K3CsH4S2Se2 [P1, triclinic] by HSE06 (remark: doubtful: it includes the strain energy of another functional's geometry) → ΔE_mix vs. P-1 Cs2H2SSe and P-1 K2H2SSe 13.35 meV per atom